DFT results

* c-boron nitride, sulfur replacing nitrogen complexed with carbon replacing boron, charge +1, spin 1/2, about C3v symmetry, nucleus: B with 4 N at 1.55 to 1.61 Å, 2.6 Å from the atom with the most spin, mean of 6 alike: HSE e²qQ/h for ¹¹B 0.61 MHz, electric field gradient asymmetry parameter 0.50, site spin magnetisation (Voronoi-cell integration) 0.009 electrons, s-orbital spin population in the atom's PAW sphere 0.001 electrons, p-projected spin magnetization within the atom's PAW sphere 0.005 electrons